Computed values

When the gas-phase dissociative electron attachment e⁻ + SnCl(OH)2 → SnCl(OH) + OH⁻ is calculated with r²SCAN-D4//ωB97X-D3(BJ) (remark: not checked against measurements), the thermochemical threshold at 0 K is 0.26 eV.
We ran r²SCAN-D4//ωB97X-D3(BJ) on the gas-phase dissociative ionization e⁻ + SiMe3(OtBu) → SiMe3 + OtBu⁺ (rearranged) + 2 e⁻ (remark: not checked against measurements) and found that its thermochemical threshold at 0 K is 10.66 eV.
When dissociative electron capture by gaseous CoOF₂ to give CoOF + F⁻ is calculated with r²SCAN-D4//ωB97X-D3(BJ) (remark: not checked against measurements), the thermochemical threshold at 0 K is 0.04 eV.
When the gas-phase dissociative electron attachment e⁻ + IrCp2 → IrCp⁻ + Cp is calculated with B2GP-PLYP-D3(BJ)//ωB97X-D3(BJ) (remark: not checked against measurements), the thermochemical threshold at 0 K is 3.75 eV.
We ran CCSD(T)//ωB97X-D3(BJ) on the gas-phase dissociative ionization e⁻ + Al(OH)2 → Al(OH)⁺ + OH + 2 e⁻ (remark: not checked against measurements) and found that its thermochemical threshold at 0 K is 12.33 eV.
We ran r²SCAN-D4//ωB97X-D3(BJ) on the gas-phase ion-pair formation e⁻ + IrCl(PF3)2 → Ir(PF3)2⁺ + Cl⁻ + e⁻ (remark: not checked against measurements) and found that its thermochemical threshold at 0 K is 8.56 eV.
When the gas-phase dissociative electron attachment e⁻ + guan → CH3CHNC(N(CH3)2)NCH(CH3)2 + CH3⁻ (parent molecule: the neutral radical of the N,N'-diisopropyl-2-dimethylamidoguanidinato ligand) is calculated with PBE0-D3(BJ)//ωB97X-D3(BJ) (remark: not checked against measurements), the thermochemical threshold at 0 K is 1.07 eV.
When dissociative electron capture by gaseous MnOBr₂ to give MnOBr + Br⁻ is calculated with r²SCAN-D4//ωB97X-D3(BJ) (remark: not checked against measurements), the thermochemical threshold at 0 K is -0.33 eV.
When the gas-phase electron-impact dissociative ionization Au(NH₃) + e⁻ → NH₃⁺ + Au + 2e⁻ is calculated with B2GP-PLYP-D3(BJ)//ωB97X-D3(BJ) (remark: not checked against measurements), the thermochemical threshold at 0 K is 10.57 eV.
When the gas-phase dissociative electron attachment e⁻ + SiCpCl2 → SiCpCl⁻ (rearranged) + Cl is calculated with CCSD(T)//ωB97X-D3(BJ) (remark: not checked against measurements), the thermochemical threshold at 0 K is 2.00 eV.
When the gas-phase dissociative electron attachment e⁻ + Hf(SiMe3)(OMe)3 → Hf(OMe)3⁻ + SiMe3 is calculated with B2GP-PLYP-D3(BJ)//ωB97X-D3(BJ) (remark: not checked against measurements), the thermochemical threshold at 0 K is 2.50 eV.
We ran r²SCAN-D4//ωB97X-D3(BJ) on the gas-phase ion-pair formation e⁻ + SbH2(iPr) → SbH(iPr)⁺ (rearranged) + H⁻ + e⁻ (remark: not checked against measurements) and found that its thermochemical threshold at 0 K is 9.69 eV.
We ran ωB97M-V//ωB97X-D3(BJ) on the gas-phase dissociative electron attachment e⁻ + ZnCl(OEt) → Zn(OEt)⁻ + Cl (remark: not checked against measurements) and found that its thermochemical threshold at 0 K is 2.80 eV.
We ran ωB97M-V//ωB97X-D3(BJ) on the gas-phase ion-pair process e⁻ + Zr(NH₂)₃ → Zr(NH₂)₂⁺ + NH₂⁻ + e⁻ (remark: not checked against measurements) and found that its thermochemical threshold at 0 K is 9.79 eV.
We ran PBE0-D3(BJ)//ωB97X-D3(BJ) on the gas-phase dissociative ionization e⁻ + Fe(CO) → Fe + CO⁺ + 2 e⁻ (remark: not checked against measurements; a ground state's spin is unsure; the neutral has a lower form) and found that its thermochemical threshold at 0 K is 14.53 eV.
When the gas-phase dissociative ionization e⁻ + TaCl2(NMe2) → TaCl(NMe2)⁺ + Cl + 2 e⁻ is calculated with B2GP-PLYP-D3(BJ)//ωB97X-D3(BJ) (remark: not checked against measurements; a ground state's spin is unsure), the thermochemical threshold at 0 K is 11.44 eV.
We ran r²SCAN-D4//ωB97X-D3(BJ) on the gas-phase dissociative electron attachment e⁻ + ZrOF2 → ZrF2 + O⁻ (remark: not checked against measurements; a ground state's spin is unsure) and found that its thermochemical threshold at 0 K is 5.98 eV.
When the gas-phase ion-pair formation e⁻ + GeHFCl → GeHF⁺ + Cl⁻ + e⁻ is calculated with r²SCAN-D4//ωB97X-D3(BJ) (remark: not checked against measurements), the thermochemical threshold at 0 K is 8.86 eV.
We ran r²SCAN-D4//ωB97X-D3(BJ) on the gas-phase EI fragmentation pathway SeH(CF₃) + e⁻ → [SeH]⁺ + CF₃ + 2e⁻ (remark: not checked against measurements) and found that its thermochemical threshold at 0 K is 12.41 eV.
We ran r²SCAN-D4//ωB97X-D3(BJ) on the gas-phase ion-pair formation e⁻ + ZnMe(SiCl3) → Zn(SiCl3)⁺ + CH3⁻ + e⁻ (remark: not checked against measurements) and found that its thermochemical threshold at 0 K is 10.32 eV.
We ran ωB97M-V//ωB97X-D3(BJ) on the gas-phase DEA channel AlH(OH₂) + e⁻ → AlH⁻ + H₂O (remark: not checked against measurements; a structure keeps a stray imaginary mode) and found that its thermochemical threshold at 0 K is 0.31 eV.
We ran B2GP-PLYP-D3(BJ)//ωB97X-D3(BJ) on dissociative electron attachment to gas-phase RhBr(CO)₂ yielding Rh(CO)₂⁻ + Br (remark: not checked against measurements) and found that its thermochemical threshold at 0 K is 0.65 eV.
When the gas-phase dissociative electron attachment e⁻ + GeH2(PMe3) → GeH(PMe3) + H⁻ is calculated with ωB97M-V//ωB97X-D3(BJ) (remark: not checked against measurements), the thermochemical threshold at 0 K is 2.19 eV.
We ran CCSD(T)//ωB97X-D3(BJ) on the gas-phase dissociative ionization e⁻ + 1,3-C4H6 → CH2CHCCH2 + H⁺ + 2 e⁻ (parent molecule: 1,3-butadiene) and found that its thermochemical threshold at 0 K is 17.91 eV.